Zr on Si's site next to interstitial K in alpha-quartz SiO2 (P3221) (charge +1) was studied in r2SCAN, where its Bader charge of O (one atom 1.6 Å from the defect's centre) equals -1.47 e, its Bader charge of O (one atom 1.9 Å from the defect's centre) equals -1.45 e, its Bader charge of O (one atom 2.4 Å from the defect's centre) equals -1.44 e, its Bader charge of Si (one atom 2.8 Å from the defect's centre) equals 3.22 e, its Bader charge of O (one atom 2.9 Å from the defect's centre) equals -1.62 e and its Bader charge of O (one atom 3.0 Å from the defect's centre) equals -1.62 e.

Within r2SCAN on r2SCAN+rVV10 geometries, a surface O atom (bonded to 3 Hf, and to Hf of the adsorbate; 1.2 Å below the adsorbate-free surface's top heavy atom) beside reacted HfCl4 (split into Cl3Hf (on Hf and O) and Cl (on Hf)) on bare amorphous HfO2 (coverage 0.84 per nm²) (remark: one small patch, and a learned potential made the glass; other products may be lower) is found to have a Bader charge of O (ground state) of -1.37 e and a Bader charge of O (with the core hole, counting its charge) of -0.84 e.